First-principles data

HISS run on Si-site vacancy close to the SiO₂/4H-SiC interface, model 3 with SiO₂ on both polar faces, distance 3.2 Å into the 4H-SiC layer from interface 1, 4H-SiC Si-face (0001) / SiO₂, site with 4 bonds to C (remark: one site in one model; one charge is only metastable; the same calculation in HSE06 missed its lab check) finished: thermodynamic transition level ε(-3/-4) relative to the 4H-SiC valence band maximum = 3.76 eV